AgSe (I4/m) was studied in hybrid DFT (HSE06), where its density of states within about 0.2 eV of the Fermi energy equals 0.276 states/eV per atom. Within r²SCAN+D3(BJ), Hf₆SnBi₂ (P6̄2m) (+3% [0001] uniaxial strain) is found to have a density of states within about 0.2 eV of the Fermi energy of 0.344 states/eV per atom. In₄S₂SeTe₃ (Imm2) (in the unit cell of Sb₄S₂SeTe₃) was studied in DFT (PBEsol), where its density of states within about 0.2 eV of the Fermi energy equals 0.539 states/eV per atom. FeRhPt4 (Amm2) (on the lattice of FeRhNi4) was studied in DFT (LDA), where its density of states within about 0.2 eV of the Fermi energy equals 1.121 states/eV per atom, its DOS spin polarization near EF equals 22.79 % and its highest spin magnetic moment among all atomic sites equals 2.339 μB.